DFT results

r2SCAN molecular dynamics predicts that the recoil ejection of Ga from the surface of (110) face of In₀.₅Ga₀.₅As with no adsorbed species (PKA: Ga, 3 Ga-As bonds to the surface, depth 0.84 Å below the highest atom, recoil energy 11.49 eV at polar angle 50° from the outward normal, random unblocked azimuth, 1.46 nm² cell, 0 K, single MD trajectory) has a magnetic moment from the spin density inside the Ga's atomic spheres at a simulation time of 117.13 fs of 0.00 Bohr magnetons, a magnetic moment from the spin density inside the Ga's atomic spheres at a simulation time of 137.31 fs of 0.00 Bohr magnetons, a magnetic moment from the spin density inside the Ga's atomic spheres at a simulation time of 164.89 fs of 0.03 Bohr magnetons and a magnetic moment from the spin density inside the Ga's atomic spheres at a simulation time of 193.82 fs of 0.14 Bohr magnetons.